Compound	Case	Functional	Remark	Log10 of the backward rate constant in s⁻¹ (300 °C, per site at unit coverages)
conversion of Ru(chd)(CO)3* to co-adsorbed Ru(cyclo[CH2CHCHCHCHCH])(CO)3* and H* on Ru(10-15) covered beforehand with 5.9 CO per nm²	1.69 nm² cell, chd: 1,3-cyclohexadiene	harmonic transition-state theory on optB88-vdW//rev-vdW-DF2	the same calculation in rev-vdW-DF2 missed its lab check on clean surfaces' barriers; an adsorbate's ring lies on the surface, and has nearly left its metal; an adsorbed state may be short-lived; the barrier may be far too high, as the path may not begin at the reactant's lowest pose	-9.3
decomposition of adsorbed HCOOH to adsorbed HCO and adsorbed OH on Mo(321) with 5.4 preadsorbed I atoms per nm²	supercell area of 1.11 nm²	harmonic transition-state theory on RPBE//rev-vdW-DF2	the layer rearranges into a higher form than its reference, and a lower one may exist	-4.8
H2* → 2 H* on hfac-precovered Ir(211) (2.2 hfac nm⁻²)	1.82 nm² cell, hfac: hexafluoroacetylacetonate	harmonic transition-state theory on RPBE//rev-vdW-DF2	the saddle is mainly another motion than the bond's breaking	5.2